Calculated properties

r²SCAN gives BaPbAl4O2(BO3)4 (P-1) a mean surface energy of the equilibrium shape of 0.44 J/m², a share of the equilibrium shape on its main form of face of 40 %, a flatness of the equilibrium shape of 1.48, an elongation of the equilibrium shape of 2.77, a sphericity of the equilibrium shape of 0.75 and a formation energy of a 5 nm particle of -2.780 eV per atom. r2SCAN+rVV10 gives Ge17Se2 (P-3m1) a mean surface energy of the equilibrium shape of 0.47 J/m², a share of the equilibrium shape on its main form of face of 71 %, a flatness of the equilibrium shape of 4.45, an elongation of the equilibrium shape of 1 and a formation energy of a 5 nm particle of 0.102 eV per atom. r²SCAN gives Mn4AlBi4 (I4/m) a mean surface energy of the equilibrium shape of 0.38 J/m², a share of the equilibrium shape on its main form of face of 76 %, a flatness of the equilibrium shape of 1, an elongation of the equilibrium shape of 2.37, a sphericity of the equilibrium shape of 0.80 and a formation energy of a 5 nm particle of 0.075 eV per atom. r²SCAN predicts that Cr5Te6 (R-3) has a mean surface energy of the equilibrium shape of 0.47 J/m², a share of the equilibrium shape on its main form of face of 32 %, a flatness of the equilibrium shape of 1.09, an elongation of the equilibrium shape of 1, a sphericity of the equilibrium shape of 0.95 and a formation energy of a 5 nm particle of -0.352 eV per atom. PBEsol predicts that Bi2Zr5O13 (P21/c) has a mean surface energy of the equilibrium shape of 0.61 J/m², a share of the equilibrium shape on its main form of face of 63 %, a flatness of the equilibrium shape of 3.1, an elongation of the equilibrium shape of 1.06, a sphericity of the equilibrium shape of 0.72 and a formation energy of a 5 nm particle of -2.838 eV per atom. r2SCAN+rVV10 gives PrC12Br2 (Imma) (remark: with most of the surface rearranged) a mean surface energy of the equilibrium shape of 0.47 J/m², a share of the equilibrium shape on its main form of face of 69 %, a flatness of the equilibrium shape of 7.37, an elongation of the equilibrium shape of 1.63 and a sphericity of the equilibrium shape of 0.45. r2SCAN+rVV10 gives Na3SbTe3 (P213) a mean surface energy of the equilibrium shape of 0.33 J/m², a share of the equilibrium shape on its main form of face of 45 %, a flatness of the equilibrium shape of 1, an elongation of the equilibrium shape of 1, a sphericity of the equilibrium shape of 0.95 and a formation energy of a 5 nm particle of -0.686 eV per atom. r2SCAN+rVV10 gives CsHf12Ga3C6Bi6 (P-62m) a mean surface energy of the equilibrium shape of 0.63 J/m², a share of the equilibrium shape on its main form of face of 69 %, a flatness of the equilibrium shape of 4.08, an elongation of the equilibrium shape of 1, a sphericity of the equilibrium shape of 0.65 and a formation energy of a 5 nm particle of -0.598 eV per atom. r2SCAN+rVV10 gives CsSc12Hf8B4S18 (Pmm2) a mean surface energy of the equilibrium shape of 0.61 J/m², a share of the equilibrium shape on its main form of face of 69 %, a flatness of the equilibrium shape of 4.06, an elongation of the equilibrium shape of 1.02, a sphericity of the equilibrium shape of 0.64 and a formation energy of a 5 nm particle of -1.704 eV per atom. r2SCAN+rVV10 predicts that CsRh14Te2 (P4/mmm) has a mean surface energy of the equilibrium shape of 0.79 J/m², a share of the equilibrium shape on its main form of face of 72 %, a flatness of the equilibrium shape of 4.78, an elongation of the equilibrium shape of 1, a sphericity of the equilibrium shape of 0.63 and a formation energy of a 5 nm particle of 0.037 eV per atom. r²SCAN predicts that tetragonal Pt2Si has a mean surface energy of the equilibrium shape of 1.49 J/m², a share of the equilibrium shape on its main form of face of 51 %, a flatness of the equilibrium shape of 1.06, an elongation of the equilibrium shape of 1, a sphericity of the equilibrium shape of 0.94 and a formation energy of a 5 nm particle of -0.587 eV per atom. r²SCAN predicts that Ba2LaYPd4 (P2/c) has a mean surface energy of the equilibrium shape of 0.43 J/m², a share of the equilibrium shape on its main form of face of 57 %, a flatness of the equilibrium shape of 2.71, an elongation of the equilibrium shape of 1.05, a sphericity of the equilibrium shape of 0.75 and a formation energy of a 5 nm particle of -0.594 eV per atom. r2SCAN+rVV10 predicts that KErTe2 (R-3m) has a mean surface energy of the equilibrium shape of 0.42 J/m², a share of the equilibrium shape on its main form of face of 83 %, a flatness of the equilibrium shape of 1, an elongation of the equilibrium shape of 1, a sphericity of the equilibrium shape of 0.84 and a formation energy of a 5 nm particle of -1.508 eV per atom. r²SCAN predicts that Ta (Pm-3n) has a mean surface energy of the equilibrium shape of 2.68 J/m², a flatness of the equilibrium shape of 1, an elongation of the equilibrium shape of 1, a sphericity of the equilibrium shape of 0.98 and a formation energy of a 5 nm particle of 0.395 eV per atom. Experimentally, Ta (Im-3m) has a mean surface energy of 2.5 J/m² (at the melting point). LDA predicts that Y27Ge53 (C2) has a mean surface energy of the equilibrium shape of 0.57 J/m², a share of the equilibrium shape on its main form of face of 65 %, a flatness of the equilibrium shape of 3.43, an elongation of the equilibrium shape of 1.01 and a formation energy of a 5 nm particle of -0.571 eV per atom. r²SCAN gives ScTa24As16S16 (Pm) a mean surface energy of the equilibrium shape of 0.74 J/m², a share of the equilibrium shape on its main form of face of 65 %, a flatness of the equilibrium shape of 3.89, an elongation of the equilibrium shape of 1.08, a sphericity of the equilibrium shape of 0.68 and a formation energy of a 5 nm particle of -0.795 eV per atom. PBEsol gives MgF2 (I41/amd) a mean surface energy of the equilibrium shape of 0.56 J/m², a share of the equilibrium shape on its main form of face of 79 %, a flatness of the equilibrium shape of 1, an elongation of the equilibrium shape of 1.12, a sphericity of the equilibrium shape of 0.89 and a formation energy of a 5 nm particle of -3.445 eV per atom. r2SCAN+rVV10 predicts that Cs2Mn4Se5 (I4/m) has a mean surface energy of the equilibrium shape of 0.45 J/m², a share of the equilibrium shape on its main form of face of 24 %, a flatness of the equilibrium shape of 1.45, an elongation of the equilibrium shape of 1, a sphericity of the equilibrium shape of 0.92 and a formation energy of a 5 nm particle of -1.052 eV per atom. r²SCAN gives NbVO5 (P4/n) a mean surface energy of the equilibrium shape of 0.55 J/m², a share of the equilibrium shape on its main form of face of 43 %, a flatness of the equilibrium shape of 2.06, an elongation of the equilibrium shape of 1, a sphericity of the equilibrium shape of 0.84 and a formation energy of a 5 nm particle of -2.646 eV per atom. r2SCAN+rVV10 predicts that In5Se7 (R-3) has a mean surface energy of the equilibrium shape of 0.28 J/m², a share of the equilibrium shape on its main form of face of 51 %, a flatness of the equilibrium shape of 3.24, an elongation of the equilibrium shape of 1 and a formation energy of a 5 nm particle of -0.574 eV per atom. r²SCAN gives KB4O6 (R-3) a mean surface energy of the equilibrium shape of 0.32 J/m², a share of the equilibrium shape on its main form of face of 53 %, a flatness of the equilibrium shape of 2.84, an elongation of the equilibrium shape of 1, a sphericity of the equilibrium shape of 0.75 and a formation energy of a 5 nm particle of -2.427 eV per atom. r2SCAN+rVV10 gives Ca3C12BrF (P3m1) a mean surface energy of the equilibrium shape of 0.96 J/m², a share of the equilibrium shape on its main form of face of 55 %, a flatness of the equilibrium shape of 2.5, an elongation of the equilibrium shape of 1, a sphericity of the equilibrium shape of 0.77 and a formation energy of a 5 nm particle of -0.485 eV per atom. r²SCAN gives KLiTiSiO5 (P4/nmm) (remark: with most of the surface rearranged) a mean surface energy of the equilibrium shape of 0.82 J/m², a share of the equilibrium shape on its main form of face of 35 %, a flatness of the equilibrium shape of 1.57, an elongation of the equilibrium shape of 1, a sphericity of the equilibrium shape of 0.89 and a formation energy of a 5 nm particle of -2.780 eV per atom. r²SCAN predicts that Rb3ScTeO6 (R-3c) has a mean surface energy of the equilibrium shape of 0.49 J/m², a share of the equilibrium shape on its main form of face of 67 %, a flatness of the equilibrium shape of 1, an elongation of the equilibrium shape of 2.61, a sphericity of the equilibrium shape of 0.84 and a formation energy of a 5 nm particle of -1.998 eV per atom.